DFT results

DFT (r2SCAN) gives Y$_{3}$Pt$_{3}$As$_{2}$ (space group P$\bar{6}$2m, #189) a mass density of 10.32 g/cm^3, a decomposition energy ΔE$_{d}$ (compound minus competing phases) of 92 meV/atom, a cohesive energy of 5.74 eV/atom and a D(E$_{F}$) of 0.56 per eV per atom.

DFT (r2SCAN) gives Mo$_{3}$CoB$_{3}$ (space group Cmcm, #63) a magnetic moment of 0.0 μB/atom.

DFT (r2SCAN) predicts that Ra$_{2}$AgO$_{3}$ (space group Immm, #71) has a V/N of 20 A^3/atom.

DFT-PBE gives Tl3AsSe3 (space group R3m) a V/N of 38 A^3/atom.